Simulation summary

With r2SCAN, we obtain for a random alloy of Ti0.25Sc0.75Au4 [I4/m] a mixing energy of -3.9 meV/atom, an interaction parameter of -0.103 eV per shared site, a net spin moment of 0.00 μB/atom, a density of 15.82 g/cm³ and a volume above Vegard's law of -0.2 %. Calculations on a substitutionally disordered alloy of CuGa<sub>0.25</sub>B<sub>0.75</sub>Se<sub>2</sub> [I-42d, no. 122] with r2SCAN yield a mixing energy of 22.2 meV/atom, an interaction parameter of 0.475 eV per shared site, a density of 5.68 g/cm³ and a volume above Vegard's law of 0.1 %. With r2SCAN, we obtain for a substitutionally disordered alloy of ZnGe<sub>0.25</sub>Si<sub>0.75</sub>P<sub>2</sub> [I-42d, no. 122] a mixing energy of 0.9 meV/atom, an interaction parameter of 0.020 eV per shared site, a density of 3.61 g/cm³ and a volume above Vegard's law of 0.0 %. Calculations on a substitutionally disordered alloy of YLuO<sub>3</sub> [Ia-3, no. 206] with r2SCAN yield a mixing energy of 3.0 meV/atom, an interaction parameter of 0.030 eV per shared site, a density of 7.19 g/cm³ and a volume above Vegard's law of 0.0 %. Calculations on a substitutionally disordered alloy of Cu<sub>2</sub>Cd<sub>0.25</sub>Zn<sub>0.75</sub>GeS<sub>4</sub> [Pmn2<sub>1</sub>, no. 31] with r2SCAN yield a mixing energy of 2.5 meV/atom, an interaction parameter of 0.106 eV per shared site, a density of 4.46 g/cm³ and a volume above Vegard's law of 0.0 %. With r2SCAN+rVV10, we obtain for a substitutionally disordered alloy of Mo<sub>0.25</sub>Nb<sub>0.75</sub>Se<sub>2</sub> [R3m, no. 160] a mixing energy of 9.8 meV/atom, an interaction parameter of 0.157 eV per shared site, a net spin moment of 0.08 μB/atom, a density of 6.38 g/cm³ and a volume above Vegard's law of -0.8 %. With r2SCAN, we obtain for a substitutionally disordered alloy of Ga<sub>1.9</sub>Al<sub>0.1</sub>Se<sub>3</sub> [Cc, no. 9] a mixing energy of 0.3 meV/atom, an interaction parameter of 0.016 eV per shared site, a density of 4.91 g/cm³ and a volume above Vegard's law of -0.3 %. With r2SCAN, we obtain for a substitutionally disordered alloy of Ti<sub>2.2</sub>Mn<sub>0.8</sub>AlC [Pm-3m, no. 221] a mixing energy of 11.7 meV/atom, an interaction parameter of 0.100 eV per shared site, a net spin moment of 0.00 μB/atom, a density of 4.45 g/cm³ and a volume above Vegard's law of 1.1 %. With r2SCAN+rVV10, we obtain for a substitutionally disordered alloy of Pb<sub>0.756</sub>Sr<sub>0.244</sub>Se [Fm-3m, no. 225] a mixing energy of 6.2 meV/atom, an interaction parameter of 0.067 eV per shared site, a density of 7.26 g/cm³ and a volume above Vegard's law of 0.3 %. Calculations on a substitutionally disordered alloy of Bi<sub>4</sub>Ge<sub>0.5</sub>Sn<sub>0.5</sub>Te<sub>7</sub> [P-3m1, no. 164] with r2SCAN+rVV10 yield a mixing energy of 1.8 meV/atom, an interaction parameter of 0.086 eV per shared site, a density of 7.43 g/cm³ and a volume above Vegard's law of 0.0 %. Calculations on a substitutionally disordered alloy of MgTe<sub>0.889</sub>Se<sub>0.111</sub> [F-43m, no. 216] with r2SCAN+rVV10 yield a mixing energy of 5.7 meV/atom, an interaction parameter of 0.114 eV per shared site, a density of 3.75 g/cm³ and a volume above Vegard's law of -0.2 %. Calculations on a substitutionally disordered alloy of Cd<sub>0.857</sub>Ge<sub>0.143</sub>Te [F-43m, no. 216] with r2SCAN+rVV10 yield a mixing energy of 6.3 meV/atom, an interaction parameter of 0.103 eV per shared site, a density of 5.63 g/cm³ and a volume above Vegard's law of -0.9 %. Calculations on a substitutionally disordered alloy of CdSe<sub>0.629</sub>S<sub>0.371</sub> [F-43m, no. 216] with r2SCAN+rVV10 yield a mixing energy of 3.4 meV/atom, an interaction parameter of 0.029 eV per shared site, a density of 5.33 g/cm³ and a volume above Vegard's law of -0.1 %. With r2SCAN, we obtain for a random alloy of Fe0.467Co0.533Ti2S4 [C2/m] (remark: One of its two starts of the spins gave no result, and may have been far lower, so its energies are only upper limits) a mixing energy of 1.8 meV/atom, an interaction parameter of 0.051 eV per shared site, a net spin moment of 0.24 μB/atom, a density of 4.01 g/cm³ and a volume above Vegard's law of 0.3 %. With r2SCAN, we obtain for a substitutionally disordered alloy of Ba<sub>0.246</sub>Ca<sub>0.754</sub>O [Fm-3m, no. 225] a mixing energy of 92.8 meV/atom, an interaction parameter of 1.000 eV per shared site, a density of 4.24 g/cm³ and a volume above Vegard's law of 1.5 %. With r2SCAN, we obtain for a substitutionally disordered alloy of Y<sub>1.5</sub>Lu<sub>0.5</sub>O<sub>3</sub> [Ia-3, no. 206] a mixing energy of 2.3 meV/atom, an interaction parameter of 0.031 eV per shared site, a density of 6.09 g/cm³ and a volume above Vegard's law of 0.0 %. Calculations on a substitutionally disordered alloy of Sb<sub>1.875</sub>Y<sub>0.125</sub>S<sub>3</sub> [Pnma, no. 62] with r2SCAN+rVV10 yield a mixing energy of 6.9 meV/atom, an interaction parameter of 0.293 eV per shared site, a density of 4.56 g/cm³ and a volume above Vegard's law of -0.2 %. With r2SCAN, we obtain for a substitutionally disordered alloy of Ga<sub>0.933</sub>B<sub>0.067</sub>N [P6<sub>3</sub>mc, no. 186] a mixing energy of 60.3 meV/atom, an interaction parameter of 1.939 eV per shared site, a density of 6.06 g/cm³ and a volume above Vegard's law of 0.1 %. With r2SCAN+rVV10, we obtain for a substitutionally disordered alloy of In<sub>0.945</sub>Sb<sub>0.055</sub>P [F-43m, no. 216] a mixing energy of 13.3 meV/atom, an interaction parameter of 0.516 eV per shared site, a density of 4.73 g/cm³ and a volume above Vegard's law of -0.4 %. With r2SCAN+rVV10, we obtain for a substitutionally disordered alloy of In<sub>0.938</sub>Co<sub>0.062</sub>Sb [F-43m, no. 216] a mixing energy of 5.1 meV/atom, an interaction parameter of 0.173 eV per shared site, a density of 5.70 g/cm³ and a volume above Vegard's law of 0.2 %. Calculations on a substitutionally disordered alloy of Pb<sub>0.733</sub>Y<sub>0.267</sub>Te [Fm-3m, no. 225] with r2SCAN+rVV10 (remark: The cell didn't keep the structure that is given, since its atoms moved up to 1.7 Å from their sites, so its values are those of a distorted form) yield a mixing energy of -10.3 meV/atom, an interaction parameter of -0.106 eV per shared site, a density of 7.50 g/cm³ and a volume above Vegard's law of 2.7 %. With r2SCAN, we obtain for a substitutionally disordered alloy of Ta<sub>0.5</sub>V<sub>1.5</sub>O<sub>5</sub> [C2/c, no. 15] a mixing energy of 13.0 meV/atom, an interaction parameter of 0.242 eV per shared site, a density of 5.47 g/cm³ and a volume above Vegard's law of 0.8 %. With r2SCAN, we obtain for a substitutionally disordered alloy of Co<sub>2</sub>MnSi<sub>0.5</sub>Sn<sub>0.5</sub> [Fm-3m, no. 225] a mixing energy of 28.6 meV/atom, an interaction parameter of 0.458 eV per shared site, a net spin moment of 1.26 μB/atom, a density of 8.51 g/cm³ and a volume above Vegard's law of 0.2 %. With r2SCAN+rVV10, we obtain for a substitutionally disordered alloy of ZnSn<sub>0.5</sub>Ge<sub>0.5</sub>As<sub>2</sub> [I-42d, no. 122] a mixing energy of 6.9 meV/atom, an interaction parameter of 0.110 eV per shared site, a density of 5.47 g/cm³ and a volume above Vegard's law of 0.1 %. Calculations on a random alloy of ZrGe0.65Si0.35O4 [I41/a] with r2SCAN yield a mixing energy of 3.9 meV/atom, an interaction parameter of 0.102 eV per shared site, a density of 5.72 g/cm³ and a volume above Vegard's law of 0.1 %. With r2SCAN, we obtain for a substitutionally disordered alloy of Cr<sub>0.25</sub>Mn<sub>0.75</sub>Si [P2<sub>1</sub>3, no. 198] a mixing energy of 0.7 meV/atom, an interaction parameter of 0.008 eV per shared site, a net spin moment of 0.88 μB/atom, a density of 5.76 g/cm³ and a volume above Vegard's law of -0.7 %. With r2SCAN+rVV10, we obtain for a substitutionally disordered alloy of Sn<sub>0.257</sub>Sr<sub>0.743</sub>Te [Fm-3m, no. 225] a mixing energy of 29.2 meV/atom, an interaction parameter of 0.305 eV per shared site, a density of 5.16 g/cm³ and a volume above Vegard's law of 0.8 %. Calculations on a substitutionally disordered alloy of Ga<sub>1.875</sub>Y<sub>0.125</sub>O<sub>3</sub> [C2/m, no. 12] with r2SCAN yield a mixing energy of 31.2 meV/atom, an interaction parameter of 1.331 eV per shared site, a density of 5.85 g/cm³ and a volume above Vegard's law of 0.8 %. Calculations on a random alloy of Al0.633Mn0.367Sb [F-43m] with r2SCAN+rVV10 yield a mixing energy of 27.4 meV/atom, an interaction parameter of 0.236 eV per shared site, a net spin moment of 0.73 μB/atom, a density of 4.51 g/cm³ and a volume above Vegard's law of 0.1 %. Calculations on a substitutionally disordered alloy of Ni<sub>0.083</sub>Mg<sub>0.917</sub>Ta<sub>2</sub>O<sub>6</sub> [P4<sub>2</sub>/mnm, no. 136] with r2SCAN+U yield a mixing energy of 0.0 meV/atom, an interaction parameter of -0.001 eV per shared site, a net spin moment of 0.02 μB/atom, a density of 7.86 g/cm³ and a volume above Vegard's law of 0.0 %. With r2SCAN, we obtain for a random alloy of TaNbC [P-3m1] a mixing energy of -1.2 meV/atom, an interaction parameter of -0.007 eV per shared site, a density of 11.33 g/cm³ and a volume above Vegard's law of 0.0 %. With r2SCAN, we obtain for a random alloy of Cu2CdSiSe0.417S3.583 [Pmn21] a mixing energy of 2.5 meV/atom, an interaction parameter of 0.053 eV per shared site, a density of 4.44 g/cm³ and a volume above Vegard's law of 0.0 %.